{"compound": "NH4FePO4·H2O", "space_group": "Pc", "method": "r2SCAN+U+rVV10", "principal EFG component V_zz at the P site [×10²¹ V/m²]": 1.93, "phosphorus electric field gradient (EFG) asymmetry parameter": 0.80}